Calculated properties

With r2SCAN, we obtain for AlLaSi (I4$_1$md, #109) a mean Bader charge (La) of 1.35 e, a mean Bader charge (Al) of 0.99 e and a mean Bader charge (Si) of -2.34 e.

With r2SCAN+U+rVV10, we obtain for Cr$_2$Cs$_3$Br$_9$ (P6$_3$/mmc, #194) a mean Bader charge (Cs) of 0.85 e, a mean Bader charge (Cr) of 1.48 e and a mean Bader charge (Br) of -0.61 e.

Calculations on CeKGeSe$_4$ (P2$_1$, #4) with r2SCAN+rVV10 yield a mean Bader charge (K) of 0.84 e, a mean Bader charge (Ce) of 1.83 e, a mean Bader charge (Ge) of 1.00 e and a mean Bader charge (Se) of -0.92 e.

With r2SCAN, we obtain for GaPt$_2$LaSi (P4/nmm, #129) a mean Bader charge (La) of 1.66 e, a mean Bader charge (Pt) of -1.43 e, a mean Bader charge (Ga) of 0.36 e and a mean Bader charge (Si) of 0.84 e.

With r2SCAN, we obtain for W$_2$AmNaO$_8$ (I$\bar{4}$, #82) a mean Bader charge (Na) of 0.90 e, a mean Bader charge (Am) of 2.25 e, a mean Bader charge (W) of 3.00 e and a mean Bader charge (O) of -1.14 e.

With r2SCAN+U, we obtain for Mn2V2O7 (P21/c) a mean Bader charge (Mn) of 1.63 e, a mean Bader charge (V) of 2.30 e and a mean Bader charge (O) of -1.12 e.

Calculations on ordered Hg$_{0.5}$Cd$_{0.5}$Po (R3m, #160) with r2SCAN+rVV10 yield a mean Bader charge (Hg) of 0.05 e, a mean Bader charge (Cd) of 0.47 e and a mean Bader charge (Po) of -0.26 e.

Calculations on MgSrAsBr (R$\bar{3}$m, #166) with r2SCAN+rVV10 yield a mean Bader charge (Sr) of 1.51 e, a mean Bader charge (Mg) of 1.59 e, a mean Bader charge (As) of -2.31 e and a mean Bader charge (Br) of -0.80 e.

Calculations on Pt$_3$Pd$_{12}$Cr (P4/mmm, #123) with r2SCAN yield a mean Bader charge (Cr) of 1.05 e, a mean Bader charge (Pd) of -0.03 e and a mean Bader charge (Pt) of -0.23 e.

Calculations on Ga$_4$Ni$_2$LaCa (Amm2, #38) with r2SCAN yield a mean Bader charge (Ca) of 1.37 e, a mean Bader charge (La) of 1.40 e, a mean Bader charge (Ni) of -0.77 e and a mean Bader charge (Ga) of -0.31 e.

With r2SCAN, we obtain for TiVMnFe (F-43m) a mean Bader charge (Ti) of 1.15 e, a mean Bader charge (V) of 0.64 e, a mean Bader charge (Mn) of -0.81 e and a mean Bader charge (Fe) of -0.98 e.

With r2SCAN+rVV10, we obtain for Tl3Y3HfTe8 (R-3m) a mean Bader charge (Tl) of 0.51 e, a mean Bader charge (Y) of 1.84 e, a mean Bader charge (Hf) of 1.89 e and a mean Bader charge (Te) of -1.12 e.

Calculations on C$_8$H$_8$N$_2$Br$_2$ (C2/m, #12) with r2SCAN+rVV10 yield a mean Bader charge (C) of 0.28 e, a mean Bader charge (H) of 0.06 e, a mean Bader charge (N) of -1.27 e and a mean Bader charge (Br) of -0.11 e.

Calculations on MgCu2Zn9 (P6/mmm) with r2SCAN yield a mean Bader charge (Mg) of 1.56 e, a mean Bader charge (Cu) of -0.29 e and a mean Bader charge (Zn) of -0.11 e.

With r2SCAN, we obtain for Ag$_{15}$Ca$_2$Sr$_2$ (R$\bar{3}$m, #166) a mean Bader charge (Sr) of 1.40 e, a mean Bader charge (Ca) of 1.31 e and a mean Bader charge (Ag) of -0.36 e.

Calculations on Au$_2$YCa$_2$ (P4/mbm, #127) with r2SCAN yield a mean Bader charge (Ca) of 1.36 e, a mean Bader charge (Y) of 0.93 e and a mean Bader charge (Au) of -1.83 e.